Relaxed structures from a DFT study of the aqueous cleavage of the Si-O bond of Si(OH)3-OPO(OH)2 (a cluster model of phosphosilicate glass) by F⁻ with NH4⁺; 3 further explicit waters, its parts already together

They can include metastable forms and fragments. Learned potentials proposed many of the starting structures.

The reactants' complex (1 F, 15 H, 1 N, 10 O, 1 P and 1 Si atoms, singlet), relaxed in B3LYP-D4 in a continuum of water:
29
pbc="F F F"
O -1.775 0.387 1.979
P -0.73 1.011 1.112
O 0.692 0.497 1.604
O -0.747 2.526 1.049
O -0.856 0.494 -0.384
Si -0.5 -0.616 -1.551
O -0.08 0.193 -2.894
O -1.827 -1.523 -1.849
O 0.692 -1.609 -1.087
F -0.21 3.831 -0.851
N -2.039 -2.345 1.874
O 1.503 2.252 -2.167
O 2.679 1.164 0.072
O 0.788 -2.297 1.519
H -1.042 -2.623 1.792
H -0.45 3.234 -0.008
H 0.528 0.966 -2.757
H -2.638 -1.084 -2.147
H 0.742 -1.949 -0.157
H -2.054 -1.292 1.938
H -2.556 -2.655 1.044
H 0.899 2.922 -1.765
H -2.457 -2.765 2.71
H 2.06 2.734 -2.798
H 2.318 1.55 -0.764
H 3.137 0.353 -0.201
H 1.478 0.78 1.019
H 0.894 -1.36 1.791
H 1.551 -2.776 1.876

The products' complex (1 F, 15 H, 1 N, 10 O, 1 P and 1 Si atoms, singlet), relaxed in B3LYP-D4 in a continuum of water:
29
pbc="F F F"
O 0.685 -1.449 0.873
P 0.154 -1.995 -0.43
O 0.448 -3.566 -0.54
O 1.041 -1.534 -1.664
O -1.306 -1.701 -0.691
Si -0.814 1.692 -1.663
O -1.9 0.542 -2.014
O -0.958 2.388 -0.208
O 0.684 1.1 -1.915
F -1.118 2.876 -2.708
N -2.822 -0.545 1.314
O 3.082 -0.206 1.078
O -0.387 0.811 1.868
O 2.728 1.93 -0.541
H 0.105 -4.085 0.207
H 0.96 -0.555 -1.845
H -1.748 -0.345 -1.584
H -0.717 1.851 0.598
H 1.464 1.481 -1.391
H -3.228 -1.19 1.999
H -2.32 -1.076 0.558
H -2.118 0.066 1.771
H -3.567 0.029 0.905
H 3.788 -0.791 0.766
H 2.246 -0.73 0.981
H 0.082 -0.004 1.545
H 0.122 1.145 2.621
H 2.895 1.172 0.082
H 2.52 2.688 0.027

An intermediate (1 F, 15 H, 1 N, 10 O, 1 P and 1 Si atoms, singlet), relaxed in B3LYP-D4 in a continuum of water:
29
pbc="F F F"
O 0.889 1.679 -2.264
P 0.667 0.257 -1.879
O 2.037 -0.386 -1.449
O 0.15 -0.619 -3.103
O -0.341 0.047 -0.735
Si -1.888 -0.786 -0.409
O -1.033 -2.112 0.165
O -2.253 -0.711 -2.05
O -2.255 0.476 0.628
F -3.388 -1.557 -0.076
N 0.013 1.735 1.795
O 0.979 3.482 -0.231
O 1.619 -2.209 0.36
O 2.005 -0.247 2.28
H 1.95 -1.164 -0.808
H -0.832 -0.765 -3.008
H -1.586 -2.842 0.48
H -3.078 -1.149 -2.309
H -3.092 0.37 1.105
H -0.854 1.301 1.417
H -0.201 2.235 2.663
H 0.395 2.407 1.091
H 1.904 3.744 -0.108
H 0.988 2.856 -0.999
H 0.72 0.992 1.987
H 1.98 -3.107 0.309
H 0.627 -2.288 0.31
H 1.912 -1.013 1.668
H 1.967 -0.628 3.17
